Calculated properties

| crystal | symmetry | lab value | method | Tc (aniso. Eliashberg) [K] |
|---|---|---|---|---|
| ZrIrSi | Pnma | superconducting temperature = 2.04 K (C37 (Co2Si type)) | anisotropic Eliashberg theory in PBEsol | 2.7 |